Computed values

Nb$_{2}$CuSi$_{2}$ (100) surface (Immm, orthorhombic), 7.3 Å film by vdW-DF3-opt1 -> density of states within about 0.2 eV of the Fermi level 0.744 states/eV per atom
V$_{2}$MoRu$_{3}$ (110) surface (P4/mmm, tetragonal), 8.2 Å film by r2SCAN (remark: doubtful: it includes the strain energy of another functional's geometry) -> surface energy 2.7 J/m2
Y$_{3}$Rh$_{2}$AgIn$_{3}$ (P$\bar{6}$2m, hexagonal) by HSE06 -> density of states within about 0.4 eV of the Fermi level 0.476 states/eV per atom
PrAgPb (P63mc) by PBEsol (remark: not the ground state) -> net moment 0.7 μB/atom
Al$_{2}$BP$_{2}$As (I$\bar{4}$m2, tetragonal) by mBEEF -> calculated band gap 1.2 eV
ScIn$_{4}$N$_{5}$ (100) surface (I4/m, tetragonal), 14.6 Å film by SCAN+rVV10 (remark: doubtful: it includes the strain energy of another functional's geometry) -> surface energy 1.5 J/m2
SrZn$_{2}$F$_{6}$ (P$\bar{3}$1m, trigonal) by BEEF-vdW (remark: doubtful: it includes the strain energy of another functional's geometry) -> energy of formation -3.0 eV/atom
Co$_{11}$Cu$_{3}$ (P$\bar{6}$m2, hexagonal) by PBEsol -> density of states within about 0.4 eV of the Fermi level 0.969 states/eV per atom, spin polarisation near the Fermi level -47.35 %, shear modulus (Hill average) 92.88 GPa, Young's modulus (Hill average) 244.5 GPa, elastic constant C11 365.4 GPa, elastic constant C12 196.1 GPa
InAlPAs (100) surface (Pmn2$_{1}$, orthorhombic), 8.2 Å film by PBEsol -> ionization energy 5.4 eV
SnGe7 (C2/m), neutral Ge vacancy (site 2 of 5), 32-atom cell by r2SCAN+rVV10 -> density of states within about 0.4 eV of the Fermi level 0.165 states/eV per atom
rhombohedral La$_{2}$MnNiO$_{6}$ (R$\bar{3}$, rhombohedral), point defect Co$_{\mathrm{Ni}}$, 1 in 4 by LDA -> net spin moment of the cell 18.93 μB, largest spin moment on one atom 2.784 μB
SrScPt$_{2}$Zn (I$\bar{4}$m2, tetragonal), neutral point defect O$_{\mathrm{i}}$, 25-atom cell by PBEsol -> density of states within about 0.4 eV of the Fermi level 0.474 states/eV per atom